Calculated properties

rev-vdW-DF2 predicts that an isolated Co adatom on H-passivated Si(111) with one H per top-layer Si atom (remark: the same calculation in r2SCAN+rVV10 missed its lab check on metal adatoms; the adatom is metastable, as it's lower once it enters or rearranges the surface; it lies within the top layers, so is no ordinary adatom) has an energy of adsorption from the free atom (negative for stable adsorption) of -3.482 eV.

PBEsol gives a single Co adatom on Al(1 ML, pseudomorphic)/Ru(0001) (remark: the same calculation in r2SCAN+rVV10 missed its lab check on metal adatoms; functionals disagree on its spin; the added element's arrangement is assumed) an energy of adsorption from the free atom (negative for stable adsorption) of -4.369 eV.

r2SCAN+rVV10 predicts that a K monomer on Cu(100) (remark: this method missed its lab check on metal adatoms) has an energy of adsorption from the free atom (negative for stable adsorption) of -2.316 eV.

RPBE predicts that Cu/Mo(110) (single adatom, 3% biaxial tensile strain) (remark: the same calculation in r2SCAN+rVV10 missed its lab check on metal adatoms) has an energy of adsorption from the free atom (negative for stable adsorption) of -2.951 eV.

RPBE gives Ru/Ti(0001) (single adatom, 1.5% biaxial tensile strain) (remark: the same calculation in r2SCAN+rVV10 missed its lab check on metal adatoms) an energy of adsorption from the free atom (negative for stable adsorption) of -6.349 eV.

RPBE predicts that the Ru monomer on Co(0001) with a quarter of the first-layer atoms replaced by Ti (remark: the same calculation in r2SCAN+rVV10 missed its lab check on metal adatoms; the added element's arrangement is assumed) has an energy of adsorption from the free atom (negative for stable adsorption) of -4.933 eV.

r2SCAN+rVV10 gives a single W adatom on Au(111) (remark: this method missed its lab check on metal adatoms; the adatom is metastable, as it's lower once it enters or rearranges the surface) an energy of adsorption from the free atom (negative for stable adsorption) of -3.078 eV.

HSE06+D3(BJ)//r2SCAN+rVV10 gives a lone Ga ad-atom directly on GaN(10-10), with no layer in between (remark: the same calculation in r2SCAN+rVV10 missed its lab check on metal adatoms; D3's coefficients switch near this geometry) an energy of adsorption from the free atom (negative for stable adsorption) of -2.461 eV.

r2SCAN+rVV10 gives the Mo monomer on W(110) with a quarter of the first-layer atoms replaced by Sb (remark: this method missed its lab check on metal adatoms; the adatom is metastable, as it's lower once it enters or rearranges the surface; the added element's arrangement is assumed) an energy of adsorption from the free atom (negative for stable adsorption) of -4.125 eV.

rev-vdW-DF2 gives a lone silicon adatom on monolayer MoS2 (remark: not checked against measurements; functionals disagree on its spin) an energy of adsorption from the free atom (negative for stable adsorption) of -1.531 eV.

r2SCAN+rVV10 gives a single Mn adatom on Ag(111) (remark: this method missed its lab check on metal adatoms) an energy of adsorption from the free atom (negative for stable adsorption) of -2.017 eV.

r2SCAN+rVV10 gives Cu/β-Mo2N(001) (single adatom, clean surface) (remark: this method missed its lab check on metal adatoms; the slab's magnetism may be an artefact) an energy of adsorption from the free atom (negative for stable adsorption) of -3.538 eV.

r2SCAN+rVV10 predicts that an adsorbed Cu monomer on ML 1T-PtSe2 (remark: this method missed its lab check on metal adatoms; may depend on the cell and k-mesh) has an energy of adsorption from the free atom (negative for stable adsorption) of -2.131 eV.

r2SCAN+rVV10 gives an isolated Ag atom adsorbed on the clean α-Al2O3(0001) surface (remark: this method missed its lab check on metal adatoms) an energy of adsorption from the free atom (negative for stable adsorption) of -0.888 eV.

HSE06+D3(BJ)//r2SCAN+rVV10 gives a single W adatom on diamond(111), with one H on each top C atom (remark: the same calculation in r2SCAN+rVV10 missed its lab check on metal adatoms; a lower site between the capping atoms may have been missed) an energy of adsorption from the free atom (negative for stable adsorption) of -0.535 eV.

r2SCAN+rVV10 predicts that a single Rh adatom on Rh(111) with Ni in a quarter of its top layer (remark: this method missed its lab check on metal adatoms; functionals disagree on its spin; the added element's arrangement is assumed) has an energy of adsorption from the free atom (negative for stable adsorption) of -4.293 eV.

PBEsol gives a single Cu adatom on Ti(1 ML, pseudomorphic)/Ta(110) (remark: the same calculation in r2SCAN+rVV10 missed its lab check on metal adatoms; the added element's arrangement is assumed) an energy of adsorption from the free atom (negative for stable adsorption) of -3.821 eV.

RPBE gives a single Ir adatom on the Ir_0.75Cu_0.25 surface alloy on Ir(111) (alloyed in the top layer only) (remark: the same calculation in r2SCAN+rVV10 missed its lab check on metal adatoms; the added element's arrangement is assumed) an energy of adsorption from the free atom (negative for stable adsorption) of -5.285 eV.

r2SCAN+rVV10 gives a single Pt adatom on Ni(110) (remark: this method missed its lab check on metal adatoms) an energy of adsorption from the free atom (negative for stable adsorption) of -6.057 eV.

r2SCAN+rVV10 gives a single Co atom adsorbed on the bare Ta-terminated θ-TaN(0001) surface (remark: this method missed its lab check on metal adatoms; the program warned about an electronic state; functionals disagree on its spin; the slab's magnetism may be an artefact) an energy of adsorption from the free atom (negative for stable adsorption) of -4.790 eV.

r2SCAN+rVV10 predicts that a lone cobalt adatom on monolayer WS2 (remark: this method missed its lab check on metal adatoms) has an energy of adsorption from the free atom (negative for stable adsorption) of -2.142 eV.